{"compound": "FeSb2O6", "space_group": "P312", "method": "r2SCAN meta-GGA", "DOS within ~0.4 eV of EF [states/eV per atom]": 0.277, "spin polarization P close to the Fermi level [%]": -80.12, "largest on-site spin moment [μ_B]": 3.896, "relative energy taking the P-31m atomic ordering with 67% unlike-species pairs as zero [meV atom⁻¹]": -3.585}